compound & space group & system & theory & remark & result \\
\hline
TiN(111), with a full layer of NH in the places of the next N & - & reaction N-H* + TiF4 → N-TiF3* + HF (first ligand exchange), cell cross-section 0.93 nm² parallel to the surface & rev-vdW-DF2//r²SCAN+rVV10 & not checked against measurements & E(separated products) − E(separated reactants) -0.23 eV; energy of the adsorbed products relative to the separated reactants, before desorption -0.49 eV; energy of desorption of the gaseous product 0.26 eV \\
Ag & Fm-3m & Ga on Ag's site at the coherent twin boundary on (111) & r²SCAN (VASP) & - & gallium Bader net charge at the nearest site to the fault plane 0.3 e; closest gallium–silver contact at the position nearest the plane of the fault 2.887 Å; off-center displacement of Ga at the site closest to the fault plane 0.00 Å; gallium Bader net charge away from the fault (bulk-like site) 0.3 e; minimum Ga–Ag distance far from the fault plane 2.887 Å; Ga off-site displacement (far from the fault plane) 0.00 Å \\
amorphous In-Ga-Zn oxide (In:Ga:Zn = 3:1:1) & - & O atom (neighbours In at 2.12 Å (which has 5 O), In at 2.21 Å (4 O), In at 2.23 Å (6 O), In at 2.24 Å (6 O); 2.43 Å from the defect) at an O vacancy with one H 3.0 Å away (charge 0; as H on metal; the missing O was bonded to 2 In, 1 Ga and 1 Zn; the metals nearest to the vacant site are In at 2.0 Å, In at 2.1 Å, In at 2.5 Å, Zn at 2.6 Å and Ga at 3.2 Å) & r²SCAN & not checked against measurements; a learned potential made the glass; this form is never the stable one in HSE06 & isotropic hyperfine interaction constant of the ¹⁷O nucleus -59.8 MHz; smallest-magnitude principal value of the ¹⁷O hyperfine tensor -46.6 MHz; intermediate-magnitude principal component of the oxygen-17 hyperfine interaction -46.8 MHz; ¹⁷O HFC tensor principal value of greatest magnitude -86.1 MHz \\
bare ZrN(100) & - & etch step *Zr + *NH2 + HCl(g) → *Zr-Cl + NH3(g) (HCl turning NH2 into NH3; once the site has reacted with 2 HCl), 1.36 nm² cell & rev-vdW-DF2//r²SCAN+rVV10 & not checked against measurements & E_ads of the reactant prior to reaction (more negative = stronger binding) -0.79 eV; energy of reaction between the separated reactants and the separated products -0.86 eV; ΔE from separated reactants to adsorbed products, prior to desorption -2.26 eV \\
Ta2N (ditantalum nitride) & P-3m1 & freestanding 0.47-nm-thick (01-11)-oriented thin film, 6 atomic layers thick, terminated on each side by Ta 0.18 Å above the next N plane before relaxation, current in the [11-2-3] direction at 300 K & r²SCAN & not checked against measurements & G_ball/W (ΔE_F = -0.2 eV) 2.19 G₀/nm; G_ball/W (ΔE_F = -0.1 eV) 2.97 G₀/nm; G_ball/W (ΔE_F = +0.1 eV) 6.29 G₀/nm; G_ball/W (ΔE_F = +0.2 eV) 6.66 G₀/nm \\
CoSi (cobalt monosilicide) & P2_13 & randomly distributed substitutional B on Si sites, defect concentration 24% on the Si sublattice, 12.0 per 100 sites overall, FM starting configuration & GGA-PBEsol & - & average local moment magnitude 0.07 Bohr magnetons; maximum absolute atomic magnetic moment 0.52 Bohr magnetons \\
wurtzite AlN & P63mc & Li on Al's site next to Sc on Al's site, charge +1, spin 3/2, about Cs symmetry & HSE & - & net unpaired spin on all aluminum atoms combined 0.00 electrons; net unpaired spin on all lithium atoms combined 0.12 electrons; net unpaired spin on all nitrogen atoms combined 2.88 electrons; net unpaired spin on all scandium atoms combined 0.00 electrons \\
AlPt & P2_13 & O at a vacancy of Pt near Pt on Al's site & GGA-PBEsol & not checked against measurements & formation energy relative to that of off-center O on Al's site -1.17 eV \\
Cu(111) (clean surface) & - & N atom (in C6H14N; bonded to 2 C, and to 2 Cu of the surface) of the adsorbed product of the step SiH3(NiPr2) → SiH3* + NiPr2*, θ = 1.14 nm⁻² & RPBE ΔSCF on r²SCAN+rVV10 geometries & not checked against measurements; the product may have lower forms & vacuum-referenced N 1s BE shift (adsorbate-free substrate's work function added) from the gas-phase SiH3(NiPr2) value for N with bonds to 2 C and Si -1.60 eV \\
IrO2 (iridium dioxide) & P4_2/mnm & vacancy-assisted Sc migration, occupying the Ir lattice site, associated with a missing Ir atom & optB86b-vdW on r²SCAN geometries & not checked against measurements; activation energies built on it missed their lab check & activation energy for migration in the [110] direction 4.46 eV; upper bound on E_m for in-plane migration in (001) 4.59 eV; upper limit on the migration energy for diffusion in all three dimensions 4.76 eV; highest saddle-point energy for solute jumps, relative to the most stable solute–vacancy pair 2.20 eV \\
O_i near the a-HfO2/a-SiO2 interface & - & d = 1.3 Å into a-HfO2 (interface 1), coordination 3 Hf for charge +1 and 1 Hf + 1 Si for charge -2 & HSE & one site in one model; includes a wider rearrangement of the stack; the defect moves or rebonds away from this site; not converged with the cell's size; its depth differs with its charge; this method missed its lab check & E(0/-2) − E_V, with E_V of amorphous HfO2 1.56 eV; E_c − E(0/-2), amorphous HfO2 3.99 eV; E(0/-2) − E_V, with E_V of amorphous SiO2 2.37 eV; E_c − E(0/-2), amorphous SiO2 5.10 eV \\
HCHO(ads) on Mo(110) with an initial EtCp coverage of 2.3 per nm² & - & 1.75 nm² of surface per periodic cell & RPBE//rev-vdW-DF2 & the same calculation in rev-vdW-DF2 missed its lab check on clean surfaces; the clean surface's cell may differ in width & adsorption energy relative to that on the clean surface (positive = destabilized) 0.36 eV \\
Ge(001)-(2×1) with all other surface sites capped by H & - & reaction AsCl3(g) → AsCl2* + Cl* (dissociative adsorption) at the two atoms of one dimer (bare Ge and bare Ge), cell cross-section 2.56 nm² parallel to the surface & HSE06-D3(BJ)//r²SCAN+rVV10 & r2SCAN+rVV10 missed its lab check on barriers; a barrierless path may exist & activation barrier from the adsorbed state 0.09 eV; TS energy vs. separated reactants -0.67 eV; ΔE‡_rev 2.05 eV; overall energy barrier (largest rise from any state to a later one) 0.09 eV \\
VC (vanadium monocarbide) & Fm-3m & F bound to the V vacancy, F environment: 5 V + 10 C, off-lattice host C & r²SCAN & run without spin, though r2SCAN would give the crystal moments & Bader charge on F -0.83 e; V_Bader(F) 9.4 Å³ \\
3C-silicon carbide & - & Mg-for-Si substitution, 3C polytype, charge 0, spin 1, about C3v symmetry, nucleus: C with 3 Si at 1.82 Å and 1 Mg at 2.04 Å, 3.44 Å from the atom with the most spin & DD-PBE0 on HSE06 geometries & - & carbon-13 contact hyperfine coupling -2.37 MHz; dipolar ¹³C hyperfine coupling constant T (A∥ = a_iso + 2T) -0.45 MHz; ∫(ρ↑ − ρ↓) dV over the atom's Voronoi cell 0.013 electrons \\
shorted thin-film capacitor of wurtzite-structured Al0.67Sc0.33N(0001) with Ti-terminated TiN(111) as top and bottom electrodes & - & 8 cation planes thick, ordered alloy with zigzag chains of the rarer cation, rock-salt TiN strained to fit the film, abrupt single-domain model, with Al in place of all the outermost cations at its top interface, polarized away from the top interface & PBEsol on r²SCAN+rVV10 geometries & not checked against measurements; the electrode is strained by up to 5.6% & electric field across the film thickness (negative when opposing the polarisation) 6.0 MV/cm \\
WSe2 (tungsten diselenide) & - & primary knock-on tungsten atom, 2H polytype, 6-fold Se-coordinated, 150-atom supercell at 0 K, r2SCAN+rVV10 lattice constants, recoil along [0.69 0.31 -1 -0.51], 31° from the nearest bond direction, impact parameter 1.3 Å to the Se atom 2.2 Å ahead, single trajectory at a 27.1 eV recoil & r²SCAN & not checked against measurements & stored energy E_stored of the displacement damage after structural relaxation 9.30 eV \\
aqueous cleavage of the Si-O bond of Si(OH)-O at a corner of the cube Si8O12, whose other corners bear H (a cluster model of SiO2) by HF with H3O⁺ & - & 3 more waters included explicitly, 1 mol dm⁻³ etchant with its components already associated, proceeds associatively & ωB97M-V/SMD//B3LYP-D4 & this method missed its lab check & electronic energy of the first transition state (Si–F bond formation with hydrogen transfer) with respect to the isolated reactants -1.5 kJ/mol; electronic energy of INT (adduct) relative to infinitely separated reactants -12.7 kJ/mol; electronic energy ΔE_el of the second TS (H transfer with rupture of the Si–O bond) referenced to the infinitely separated reactants -9.3 kJ/mol \\
GaP (gallium(III) phosphide) & - & P vacancy, μ_tot(q = +2) = 1 μB, μ_tot(q = +1) = 0 μB & DD-r²SCAN & one charge is never the lowest (negative U); from an extrapolated curve; such barriers missed their lab check, and real ones can be far lower & Marcus barrier for hole capture in charge state +1 0.09 eV \\
non-crystalline In–Ga–Zn oxide with [In]:[Ga]:[Zn] = 1:4:1 & - & O atom (bonded to 3 Ga; 3.66 Å from the defect) at interstitial H (charge -1; as a hydroxyl; nearest metals Ga at 2.4 Å, Ga at 2.7 Å, In at 2.8 Å, In at 3.0 Å and Ga at 3.1 Å) & r²SCAN & not checked against measurements; a learned potential made the glass; metals trap two of the electrons, and in HSE06 such forms are almost never as stable as charge +1; without the cell's charged background, about 0.2 eV higher per unit of positive charge; with the core hole its sign may differ & initial-state O 1s binding energy relative to the average for oxygen in the defect-free film -0.21 eV; initial-state O 1s core-level shift (CLS) from the same atom's binding energy in the pristine structure 0.15 eV \\
NbN (niobium mononitride) & Fm-3m & (110)[001] shear loading, all other σ_ij = 0 & RPBE & in r2SCAN the structure is unstable, or nearly so, even before it's strained & true shear stress at a shear strain of 38.5% 37.9 GPa; true shear stress at a shear strain of 42% 45.2 GPa; true shear stress at a shear strain of 45.5% 52.4 GPa; true shear stress at a shear strain of 46.1% 53.6 GPa; true shear stress at a shear strain of 46.6% 53.0 GPa; true shear stress at a shear strain of 47.8% 52.9 GPa \\
pristine amorphous Al2O3 surface & - & one impact of a neutral 15 eV Ar atom, θ = 0°, aim point 0.1 Å from the topmost Al, impact parameter 0.10 Å to an Al 0.5 Å below the top and 1.69 Å to an O at the top, T = 0 K & r²SCAN & not checked against measurements; one trajectory, not a mean; a learned potential made the glass & total-energy difference, final state (relaxed slab, departed species at rest) minus initial state (undisturbed slab, free projectile) 0.46 eV \\
non-crystalline In-Ga oxide of metal composition In:Ga = 2:1 & - & O atom (bonded to 3 In and 1 Ga; to 2 In and 1 Ga without the defect; 2.85 Å from the defect) at interstitial H (charge -1; as H on metal; nearest metals In at 1.8 Å, Ga at 2.5 Å, Ga at 2.8 Å, Ga at 2.9 Å and Ga at 3.0 Å) & HSE06 on r²SCAN geometries & such values missed their lab check; a learned potential made the glass; usually not the lowest form at this charge; includes a lasting rearrangement of the glass; the sign means little, as η is near 1 & C_Q(¹⁷O) 3.35 MHz \\
ordered Ga0.5Al0.5Sb & P-4m2 & Cd-for-Al substitution, chemically ordered alloy, growth conditions giving the lowest formation energy, Δμ(Cd) = 0 eV, Δμ(Al) = -0.32 eV with respect to elemental Cd and Al & r²SCAN+rVV10 with HSE06 band edges & not checked against measurements & formation energy at the VBM for charge state -1 0.89 eV; formation energy for E_F in the middle of the band gap 0.34 eV \\
RuO2/RuAl(110) with mixed Al/Ru termination & - & - & rev-vdW-DF2 & - & minimum Ru(ads)-Ru(surf) bond distance 2.25 Å; shortest Ru-Al distance (adsorbate Ru, surface Al) 2.42 Å; shortest O-Al distance (adsorbate O, surface Al) 1.83 Å; shortest O-Ru distance (adsorbate O, surface Ru) 2.06 Å; largest Ru-O bond length inside the adsorbate 2.19 Å \\
decomposition of CH3NC(CH3)N* into CH3CNCH3* and N* over Ni/Si-terminated NiSi(010) (lattice constants ordered b < a < c) & - & - & harmonic transition-state theory on RPBE//rev-vdW-DF2 & - & log10 of the rate constant of the forward reaction in s⁻¹ at 200 °C 0.7; log10 of the rate constant of the forward reaction in s⁻¹ at 300 °C 2.7; log10 of the rate constant of the forward reaction in s⁻¹ at 400 °C 4.2; log10 of the backward rate constant in site⁻¹ s⁻¹ at 300 °C and unit coverages -0.8 \\
F-43m InSb containing 9.0×10²⁰ cm⁻³ of O_Sb defects (6.25% of Sb sites) & - & periodic doping, neutral charge state, lattice vectors held at pristine r2SCAN+rVV10 values, SOC off & TASK on r²SCAN geometries & not checked against measurements; its carriers are neither clearly free nor bound & ΔE_V on doping (host-core aligned) -0.161 eV; retained spectral weight at the valence band maximum (VBM) 79 %; O character at the top of the valence band 1.6 % \\
cleavage of the Si–O bond in Si(OH)3-OSi(CH3)3 (a model cluster for a silylated oxide or low-k dielectric) by aqueous OH⁻ & - & associative pathway, 3 additional explicit waters, etchant concentration 1 mol/L & r²SCAN-D4/SMD//B3LYP-D4 & this method missed its lab check & Gibbs free energy of association of the separated reactants into the reactant complex at 25 °C -14.6 kJ/mol; Gibbs free energy of the first transition state (Si-O bond formation) relative to the separated reactants at 25 °C 37.3 kJ/mol; G(adduct intermediate) − G(separated reactants) at 25 °C 25.9 kJ/mol; ΔG of TS2 vs. separated reactants (Si–O cleavage, 25 °C) 36.6 kJ/mol; Gibbs free energy of the product complex relative to the separated reactants at 25 °C -6.7 kJ/mol \\
gas-phase ligand exchange W((CH3)3CN)2(N(CH3)2)2 + SiH2Cl2 → W((CH3)3CN)2(N(CH3)2)Cl + SiH2ClN(CH3)2 & - & - & transition-state theory with Eckart tunneling on PBE0-D3(BJ)//ωB97X-D3(BJ) & not checked against measurements; overstated, as the saddle lies below the reactants & log10 k_HPL at 100 °C (k in cm³/molecule/s) -18.9; log10 k_HPL at 200 °C (k in cm³/molecule/s) -18.6; log10 k_HPL at 300 °C (k in cm³/molecule/s) -18.3; log10 k_HPL at 400 °C (k in cm³/molecule/s) -18.1 \\
surface reaction Si3H8* → SiH3SiH2* + SiH3* over Si-terminated tetragonal MoSi2(112) pre-covered by 5.6 I atoms per square nanometre & - & 1.24 nm² of surface per periodic cell & rev-vdW-DF2 & not checked against measurements; the surface itself rearranges; the layer rearranges into a higher form than its reference, and a lower one may exist; the search may have missed a lower arrangement of the layer & reaction energy E_rxn, non-interacting separate adsorbates 0.07 eV \\
non-crystalline In-Zn oxide of metal composition In:Zn = 1:1 & - & Zn atom (bonded to 4 O; 2.73 Å from the defect) at an O vacancy (charge +2; the missing O was bonded to 2 In and 2 Zn; nearest metals In at 2.1 Å, In at 2.2 Å, Zn at 2.4 Å, Zn at 2.7 Å and Zn at 3.3 Å) & LAK on r²SCAN geometries & such values missed their lab check; a learned potential made the glass & C_Q(⁶⁷Zn) -33.0 MHz \\
monoclinic zirconium oxide & P2_1/c & complex formed by an O vacancy and a Ge-for-Zr substitution, charge +1, spin 1/2, on the O site with 3 Zr at a mean 2.09 Å, about C1 symmetry, nucleus: Ge with 4 O at 1.82 to 2.09 Å, part of the defect and with the most spin & r²SCAN on HSE06 geometries & this charge is never the stable one & C_Q(⁷³Ge) 26.6 MHz; ∫(ρ↑ − ρ↓) dV over the atom's Voronoi cell 0.461 electrons \\